Calculations on CaAg2PuCl8 [P2/m] with r²SCAN+rVV10 yield a formation enthalpy of -1.79 eV atom⁻¹.
With DFT (r2SCAN), we obtain for BaNi₂Al₅ [No. 71] an average volume per atom of 18.3 Å³ per atom.